First-principles data

polar orthorhombic (Pca21) ZrO2 with N on 1.56% of the anion sites and H on 1.56% of the anion sites, stress-free, Zr32O62NH cell by r2SCAN+rVV10 -> effective coordination number of H 2.8, average bond length of H 2.182 Å